First-principles data

CrNbF6 (P-1), at 300 K; r²SCAN+U; grain-interior phonon thermal conductivity parallel to a at 100 nm grain size 2.5 W/(m K); single-grain lattice thermal conductivity κ_l (b axis, 100 nm grain) 1.9 W/(m K); phonon thermal conductivity in the c direction inside one 100 nm grain 3.4 W/(m K)
BiInTe3 (P21/m), holes; HSE06+SOC; maximum power factor per unit relaxation time (PF/τ) at 300 K 10 ×10¹⁰ W/(m K² s); maximum power factor per unit relaxation time (PF/τ) at 600 K 15 ×10¹⁰ W/(m K² s); maximum power factor per unit relaxation time (PF/τ) at 900 K 26 ×10¹⁰ W/(m K² s)
Gd(SeO3)Cl (Pnma); r²SCAN; NN Se–O separation 1.67 Å; NN Gd–O separation 2.24 Å; NN Gd–Cl separation 2.76 Å
Ca2AlGeP (P21/m); r²SCAN; root mean square displacement (RMSD) of Ca along the crystallographic a axis at 298 K 0.140 Å; u_rms(Ca) along b at 298 K 0.105 Å; Ca c-axis RMS displacement at 298 K 0.105 Å; root mean square displacement (RMSD) of Al along the crystallographic a axis at 298 K 0.100 Å; u_rms(Al) along b at 298 K 0.100 Å; Al c-axis RMS displacement at 298 K 0.105 Å
BaHf(PO4)2 (P-3); r²SCAN; root-mean-square displacement of Ba along one axis at 0 K 0.043 Å; root-mean-square displacement of Hf along one axis at 0 K 0.030 Å; root-mean-square displacement of P along one axis at 0 K 0.040 Å; root-mean-square displacement of O along one axis at 0 K 0.063 Å
In3O3N (R-3m), at 600 K; r²SCAN; a-axis phonon thermal conductivity κ_ph 8.4 W/(m K); b-axis lattice thermal conductivity 8.4 W/(m K); κ_L,c 9.4 W/(m K)
orthorhombic BaSiO3, Ba 3d core level, reference: barium, in space group 229; r²SCAN; binding energy E_B (E_VBM = 0) 778.15 eV; core-electron binding energy shift (ΔCEBE) -2.35 eV; initial-state contribution to the core-level shift -4.73 eV; final-state relaxation component of ΔBE 2.38 eV
Ca3Fe3SbSi2O14 (P321); r²SCAN+U; hull distance 42 meV/atom; calculated density 3.94 g/cm^3; formation energy with SOC -2.572 eV per atom
Rb4MnBr6 (rubidium manganese bromide) (R-3c); HSE06; electronic dielectric constant 2.76; refr. index 1.66; linear birefringence 0.002; normal-incidence reflectivity from ε_∞ 0.062; α_e 34.0 Å³ per formula unit
In2SnSiP4 (Fmm2), at 300 K; r²SCAN; upper cut-off frequency enclosing 50% of the integrated spectral thermal conductivity κ(ω) for 100 nm grains 52 1/cm; upper cut-off frequency enclosing 90% of the integrated spectral thermal conductivity κ(ω) for 100 nm grains 100 1/cm
GaPOS3 (P1); r²SCAN (remark: signs depend on the cell's orientation); ionic contribution to the electro-optic coefficient r52 -1.47 pm/V; ionic contribution to the electro-optic coefficient r41 -0.66 pm/V; ionic contribution to the electro-optic coefficient r63 -0.61 pm/V; ionic contribution to the electro-optic coefficient r22 -0.37 pm/V; ionic contribution to the electro-optic coefficient r51 -0.44 pm/V; ionic contribution to the electro-optic coefficient r23 0.34 pm/V
Sr3Mn2TiO9 (strontium manganese titanium oxide) (P-3m1), at 300 K; r²SCAN+U; 50% thermal conductivity accumulation frequency 107 1/cm; 90% thermal conductivity accumulation frequency 356 1/cm
Ga3AlSb4 (P-43m); r²SCAN+rVV10 and r²SCAN; maximum longitudinal piezoelectric modulus e 0.21 C/m2; effective d_33 along the optimum direction 2.4 pC/N; maximum shear piezoelectric charge constant 4.2 pC/N; magnitude of the hydrostatic piezoelectric coefficient d_h 0.0 pC/N; max. longitudinal piezo voltage constant g 18.4 mV m/N; maximum piezoelectric coupling k² for the thickness mode 0.3 %
PrSi (praseodymium silicide) (Pnma); r²SCAN; ω_p (E ∥ a) 2.5 eV; ħω_p,b 4.3 eV; plasma frequency ω_p along c 2.5 eV
LaYS2F2 (P4mm); r²SCAN+SOC; undoped conductivity σ along lattice vector a divided by scattering time τ at 900 K 0.00021 ×10¹⁸ per Ω m s; intrinsic σ/τ along c at 900 K 7.8e-05 ×10¹⁸ per Ω m s
YSc3O6 (yttrium scandium oxide) (Ia-3); r²SCAN; vibrational free energy F_vib at T = 50 K 67 meV/atom; vibrational free energy F_vib at T = 100 K 66 meV/atom; vibrational free energy F_vib at T = 200 K 59 meV/atom; vibrational free energy F_vib at T = 298 K 45 meV/atom; vibrational free energy F_vib at T = 600 K -34 meV/atom; vibrational free energy F_vib at T = 1000 K -195 meV/atom
BaNi2(AsO4)2 (R-3), at 600 K; r²SCAN+U; a-axis phonon thermal conductivity κ_ph 2.4 W/(m K); b-axis lattice thermal conductivity 2.4 W/(m K); κ_L,c 1.1 W/(m K)
CN (Pnnm), at 300 K; r²SCAN; percentage ratio of third-order to harmonic forces under classical thermal sampling 7; four-phonon scattering as a percentage of all scattering of heat-carrying phonons 1; coherence contribution to lattice thermal conductivity in percent 0.00
NaSr3BiO6 (sodium strontium bismuth oxide) (R-3c), at 300 K; r²SCAN; grain-interior phonon thermal conductivity parallel to a at 100 nm grain size 2.5 W/(m K); single-grain lattice thermal conductivity κ_l (b axis, 100 nm grain) 2.5 W/(m K); phonon thermal conductivity in the c direction inside one 100 nm grain 2.9 W/(m K)
La3BeInS7 (lanthanum beryllium indium sulfide) (P63), at 600 K; r²SCAN; grain-interior phonon thermal conductivity parallel to a at 100 nm grain size 0.73 W/(m K); single-grain lattice thermal conductivity κ_l (b axis, 100 nm grain) 0.73 W/(m K); phonon thermal conductivity in the c direction inside one 100 nm grain 1.1 W/(m K)
1T-Gd2CCl2, at 300 K; r²SCAN+rVV10; 50% thermal conductivity accumulation frequency 50 1/cm; 90% thermal conductivity accumulation frequency 159 1/cm
K2Sn(OH)6 (R-3); r²SCAN; vibrational free energy F_vib at T = 50 K 160 meV/atom; vibrational free energy F_vib at T = 100 K 159 meV/atom; vibrational free energy F_vib at T = 200 K 150 meV/atom; vibrational free energy F_vib at T = 298 K 136 meV/atom; vibrational free energy F_vib at T = 600 K 65 meV/atom; vibrational free energy F_vib at T = 1000 K -75 meV/atom
LaRhP (lanthanum rhodium phosphide) (I41md); r²SCAN; phonon cut-off frequency ν_max 325 1/cm; average phonon frequency ⟨ω⟩ 158 1/cm; Debye temperature from the first moment of the phonon density of states 302 K; width of the largest phonon bandgap 86 1/cm; ZPE 29.3 meV/atom; specific heat capacity at constant volume c_V (T = 298 K) 0.258 J/(g K)
Bi(HSeO3)(SeO3) (Cc), holes; r²SCAN+SOC; absolute Seebeck coefficient S(T = 900 K) at doping level N = 1e+18 cm⁻³ 815 uV/K; absolute Seebeck coefficient S(T = 900 K) at doping level N = 1e+19 cm⁻³ 616 uV/K; absolute Seebeck coefficient S(T = 900 K) at doping level N = 1e+20 cm⁻³ 418 uV/K; absolute Seebeck coefficient S(T = 900 K) at doping level N = 1e+21 cm⁻³ 221 uV/K